Computed values

pristine NiAl (110) facet, surface Ni atom (bonded to H, 6 Al and 4 Ni; 0.1 Å below the adsorbate-free surface's top heavy atom) beside reacted GeH4 (split into GeH3 (on Ni) and H (on Ni)), 1.08 nm⁻² coverage by r²SCAN ΔSCF on r²SCAN+rVV10 geometries (remark: its lab check passed, but had no case like this; other products may be lower) -> binding energy E_b of the nickel 2p3/2 level with respect to the Fermi energy after calibration to one experimental line 852.73 eV, ΔE_B(Ni 2p3/2) relative to the substrate line -0.14 eV, Ni 2p3/2 XPS shift due to initial-state effects, measured from the substrate's own peak -0.15 eV, final-state term of ΔE_B(Ni 2p3/2) relative to the substrate peak 0.01 eV
NiSi(010) (clean surface, Pnma indexing, b = shortest axis), surface Ni atom (bonded to H and 4 Si, and to Al of the adsorbate; 0.1 Å above the adsorbate-free surface's top heavy atom) beside reacted AlHMe2 (split into CH4Al (on Ni and Si) and CH3 (on Si)), 0.89 nm⁻² coverage by r²SCAN ΔSCF on r²SCAN+rVV10 geometries (remark: its lab check passed, but had no case like this; the thin slab distorts; the surface is metastable, as it has a lower form; its calibration, in a metal, may not carry over; other products may be lower) -> binding energy E_b of the nickel 2p3/2 level with respect to the Fermi energy after calibration to one experimental line 853.48 eV